First-principles data

a-GaZnO (Ga:Zn = 1:2), Zn atom (bonded to 4 O; 2.72 Å from the defect) at interstitial H (charge +1; as a hydroxyl; nearest metals Zn at 2.5 Å, Zn at 2.5 Å, Zn at 2.7 Å, Zn at 2.9 Å and Zn at 3.2 Å)
functional: r2SCAN
remark: not checked against measurements; a learned potential made the glass; includes a lasting rearrangement of the glass; without the cell's charged background, about 0.2 eV higher per unit of positive charge; with the core hole its sign may differ
initial-state ΔBE(Zn 1s) vs. the Zn mean in the defect-free film: -0.24 eV
initial-state Zn 1s core-level shift (CLS) from the same atom's binding energy in the pristine structure: 0.16 eV

amorphous In-Ga-Zn oxide (In:Ga:Zn = 1:1:2), O atom (bonded to 1 In, 1 Ga and 1 Zn; 2.80 Å from the defect) at an O vacancy (charge 0; the missing O was bonded to 1 Ga and 3 Zn; nearest metals Ga at 1.4 Å, Zn at 1.7 Å, Zn at 2.0 Å, Zn at 2.2 Å and In at 2.9 Å)
functional: LAK on r²SCAN geometries
remark: such values missed their lab check; a learned potential made the glass
¹⁷O quadrupolar coupling constant C_Q: 4.42 MHz

beta-gallium oxide (C2/m, #12), point defect V(Ga), charge +1, spin 1, on the Ga site with 4 O at a mean 1.84 Å, about C1 symmetry, nucleus: O with 1 O at 1.31 Å and 1 Ga at 2.17 Å, 6.56 Å from the atom with the most spin
functional: r²SCAN on HSE06 geometries
remark: a lower, rearranged state exists; the state is in doubt; in a test radical the isotropic part was over 25% off the all-electron value
a_iso(¹⁷O): -39.5 MHz
oxygen-17 anisotropic hyperfine constant b, defined by A∥ = a + 2b: -48.7 MHz

amorphous InGaZnO₄ film surface with an areal OH density of 6.9/nm², reaction O-H* + Ru(EtCp)2 → O-Ru(EtCp)* + EtCpH (Ru(EtCp)2 = bis(ethylcyclopentadienyl)ruthenium) at a full inhibitor layer of (dimethylamino)trimethylsilane (bound by SiMe3(NMe2) + H* → SiC3H9* + C2H7N; 3.4 per nm²), 1.16 nm² cell, gas at 10 Pa
functional: transition-state theory on optB88-vdW//r²SCAN+rVV10
remark: not checked against measurements; crowded by its periodic images; from a constrained structure, not a true saddle; one patch of a glass that a learned potential made; the slab has a lower form; with estimated vibrations
Arrhenius activation energy at 250 °C, relative to the adsorbed state: 5.08 eV
log10(k/s⁻¹) from the adsorbed state at 250 °C: -36.3

molecular O₂ trapped interstitially in an amorphous In/Ga/Zn oxide, In:Ga:Zn = 1:2:1, at a site beside a void where it rests at charge 0 as a triplet O2 molecule, with O bonded to no metal, and O bonded to no metal, Fermi level at the conduction band minimum, against O2 gas
functional: HSE06
remark: a learned potential made the glass; not checked against measurements, and a related check on crystals missed; without dispersion; one site in one model
defect formation energy, q = 0: 1.04 eV
defect formation energy, q = -1: 0.26 eV
defect formation energy, q = -2: -0.14 eV

the aqueous cleavage of the Si-N bond of Si(NH2)3-NH2 (a cluster model of silicon nitride) by HF with H3O⁺, 3 further explicit waters, etchant at 1 mol/L, its parts already together, associative path
functional: ωB97M-V/C-PCM//B3LYP-D4
remark: this method missed its lab check
reactant-complex free energy at 25 °C, referenced to the free reactants: -48.9 kJ/mol
ΔG‡(TS1) vs. separated reactants (Si–O formation, 25 °C): -41.4 kJ/mol
Gibbs energy change from the separated reactants to the first intermediate (adduct) at 25 °C: -80.9 kJ/mol
relative Gibbs energy of TS2 (hydrogen transfer, 25 °C, separated reactants as zero): -65.0 kJ/mol
G(INT2, adduct) − G(separated reactants) at 25 °C: -106.6 kJ/mol
G(TS3, 2 H transfers) − ΣG(isolated reactants) at 25 °C: -92.2 kJ/mol

a free-standing (001) film of 6 cation layers cut from anatase (I41/amd) TiO2, 2×2 cell, with 3 × (O replaced by NH) on each face per 57 Å² cell
functional: LDA on r²SCAN+rVV10 geometries
remark: not checked against measurements
E_surf (mean of both faces, relative to the crystal and free NH3 and H2O at 0 K): 1.93 J m-2
ΔE per O → NH substitution vs. the bare slab (NH₃ in, H₂O out, negative if favorable): 0.716 eV

gas-phase ion-pair formation e⁻ + TaCl3(OiPr) → TaCl2(OiPr)⁺ + Cl⁻ + e⁻
functional: ωB97M-V//ωB97X-D3(BJ)
remark: not checked against measurements
reaction threshold energy from thermochemistry at 0 K: 7.46 eV

polar orthorhombic (Pca21) HfO2 with Ca on 3.12% of the cation sites and compensating vacancies on 1.56% of the O sites, stress-free, one quasi-random Hf31CaO63 cell, lowest unconstrained path found for polarization reversal in 32 formula units
functional: LDA
remark: not checked against measurements
transition-state energy for polarization switching, relative to the initial polar state: 54.8 meV per formula unit

the reaction CH3C(N)NC(CH2)CH2O* → CH3C(N)NC(CH2)CH2* + O* on Cu(111)
functional: RPBE//rev-vdW-DF2
remark: not checked against measurements
reaction energy E_rxn, non-interacting separate adsorbates: 0.35 eV

gaseous FeCp(CO)2⁺, triplet, cation of: dicarbonyl(cyclopentadienyl)iron
functional: ωB97X-D3(BJ)
charge on the Fe atom from Hirshfeld population analysis (HPA): 0.23 e
q_Hirshfeld(Cp): 0.37 e
Hirshfeld charge per carbonyl ligand: 0.20 e
Hirshfeld Nα − Nβ for the Fe atom: 1.91
Hirshfeld spin population ρs(Cp): 0.02
Hirshfeld spin population on each CO ligand: 0.03

diamond cubic Si (Fd-3m), Pt on Si's site next to interstitial H, charge -1, atom: Si with 3 Si at 2.32 to 2.34 Å and 1 Pt at 2.36 Å, 2.4 Å from the defect
functional: HSE06 ΔSCF on r²SCAN geometries
remark: such values missed their lab check; the ground state's spin is unsure; one k-point can split like atoms by about 0.3 eV; the frozen core may make Si's shifts 10 to 20% too large
binding-energy shift of the Si 2p photoemission peak from its position in the defect-free material: -0.81 eV

amorphous In-Ga-Zn oxide (In:Ga:Zn = 2:1:1), O atom (bonded to 1 In, 1 Ga and 1 Zn at 1.82 to 2.14 Å), defect-free, quenched sample 5
functional: r²SCAN with semicore states
remark: such values missed their lab check; a learned potential made the glass
¹⁷O quadrupolar coupling constant C_Q: 4.43 MHz

clean Ir(111) surface, C atom (bonded to H and 2 C, and to Ir of the surface; one of 5 alike) of intact adsorbed aniline, coverage 0.98 per nm²
functional: r²SCAN ΔSCF on r²SCAN+rVV10 geometries
remark: not checked against measurements
C 1s BE shift from C coordinated to H and 2 C in gaseous aniline (bonds to heavy atoms 1.39 and 1.39 Å), aligned to the vacuum level by adding the WF of the adsorbate-free surface: -0.13 eV
initial-state part of the C 1s shift (relative to C bonded to H and 2 C in gaseous aniline, 1.39 and 1.39 Å from its heavy neighbours, after adding the adsorbate-free surface's work function): 2.64 eV
final-state (screening) part of the C 1s shift (relative to C bonded to H and 2 C in gaseous aniline, 1.39 and 1.39 Å from its heavy neighbours, after adding the adsorbate-free surface's work function): -2.77 eV

Cu-doped W(110) with 0.25 ML Cu substituted in the surface layer
functional: r²SCAN+rVV10
remark: the added element's arrangement is assumed
vacuum work function: 4.79 eV

a-SiO₂, reaction Si-O + HF → Si-F + H-O of one molecule with one Si-O bond, at the bond with the lowest transition state found
functional: rev-vdW-DF2 on r²SCAN+rVV10 geometries
remark: barely checked against measurements; a learned potential made the glass; probably about 0.2 eV too low, to judge by coupled cluster on molecules
ETS − E(lowest state of the molecule beside the bond): 0.84 eV

a-InGaO (In:Ga = 1:5), O atom (bonded to 4 Ga at 1.87 to 2.15 Å), defect-free, quenched sample 1
functional: r2SCAN
remark: such values missed their lab check; a learned potential made the glass
¹⁷O quadrupolar coupling constant C_Q: 3.66 MHz
electric field gradient asymmetry parameter: 0.53

SiH3(NMe2) adsorbed on chlorinated monoclinic HfO2(-111), with 2.3 terminal Cl and 6.9 bridging Cl per nm², coverage 0.76 per nm², intact
functional: r²SCAN+rVV10
adsorbate charge state from Bader charge analysis (net charge, electron gain negative): 0.02 e
vacuum level shift ΔE_vac due to adsorption: -0.14 eV

hydroxylated α-Al₂O₃(0001) surface (15.3 bridging OH nm⁻²), reaction O-AlMe(OiPr)* → O-AlHMe* + Me2C=O (β-hydride elimination; following O-H* + AlMe2(OiPr) → O-AlMe(OiPr)* + CH4; the grafted Al is bonded to one O and one OH of the surface), 1.37 nm² cell
functional: r²SCAN+rVV10
remark: not checked against measurements; a lower path may exist
forward activation energy: 2.33 eV
Ea,rev (from adsorbed products): 0.44 eV
overall reaction barrier, maximum energy rise from any state to a subsequent state, including product desorption: 2.55 eV

reactant complex of the gas-phase reaction HfCpCl3 + HOSiH2OSiH2OH → Hf(OSiH2OSiH2OH)CpCl2 + HCl, singlet; second reactant: a molecular model of a pair of neighbouring silanols; surface modeled: silica
functional: PBE0-D3(BJ)//ωB97X-D3(BJ)
remark: not checked against measurements
H(298 K) − ΣH(free reactants, 298 K): -82.5 kJ/mol

gaseous HfCl3(SMe), name: trichloro(methanethiolato)hafnium
functional: ωB97M-V without VV10//ωB97X-D3(BJ)
total dipole moment: 2.04 D

alpha-beryllium oxide, point defect As(O)
functional: HSE06
remark: not checked against measurements
emission FWHM at 300 K for electron capture in charge state 0: 0.85 eV

reaction SiFI₂* → SiFI* + I* on Ru/Si-terminated CsCl-type RuSi(110)
functional: harmonic transition-state theory on optB88-vdW//rev-vdW-DF2
remark: the same calculation in rev-vdW-DF2 missed its lab check on barriers
lg(k_fwd/s⁻¹) at 200 °C: 9.4
lg(k_fwd/s⁻¹) at 300 °C: 10.0
lg(k_fwd/s⁻¹) at 400 °C: 10.5
log10 of the reverse rate constant in s⁻¹ at 300 °C, per site at unit coverages: 10.7

aqueous-phase [VO(H₂O)₅]2+, octahedral, doublet
functional: B3LYP-D4/C-PCM with 12 explicit outer waters
remark: a structure keeps a stray imaginary mode
mean V–oxo bond distance: 1.585 Å
mean V–O(water) bond distance: 2.094 Å
average hydrogen-bond number ⟨NHB⟩ (donor: solute, acceptor: outer waters): 9.7
⟨nHB⟩ accepted from outer-shell waters: 1